First-principles data

hybrid DFT (HSE06) run on Au1 Na2 Sb1 (Cmcm, No. 63), P on the Sb site, 1 in every 8 substituted (remark: doubtful: it includes the strain energy of another functional's geometry) finished: substitution energy = 0.17 eV
hybrid DFT (HSE06) run on S1 Si1, neutral S-on-Si antisite defect in a sheet, 48-atom cell, Si-rich growth conditions (remark: doubtful: it includes the strain energy of another functional's geometry) finished: formation energy E_f = 4.45 eV